Simulation summary

7-layer WS2 with AbA BcB CaC AbA BcB CaC AbA stacking, stacking written from the bottom layer up, anion sites capitalized
functional: r2SCAN+rVV10
remark: not checked against measurements
share of the valence band maximum on layer 6 from the bottom: 40 %
share of the valence band maximum on layer 7 from the bottom: 14 %
conduction band minimum relative to the vacuum above (at K): -4.316 eV
share of the conduction band minimum on layer 1 from the bottom: 100 %
share of the conduction band minimum on layer 2 from the bottom: 0.00 %
share of the conduction band minimum on layer 3 from the bottom: 0.00 %

AbA-BcB-CaC-AbA-BcB-CaC stacked 6-layer WSe2, stacking written from the bottom layer up, anion sites capitalized
functional: r2SCAN+rVV10
remark: not checked against measurements
share of the valence band maximum on layer 6 from the bottom: 16 %
conduction band minimum relative to the vacuum above (at 0.56 of the way from Γ to K): -3.977 eV
share of the conduction band minimum on layer 1 from the bottom: 23 %
share of the conduction band minimum on layer 2 from the bottom: 38 %
share of the conduction band minimum on layer 3 from the bottom: 26 %
share of the conduction band minimum on layer 4 from the bottom: 10 %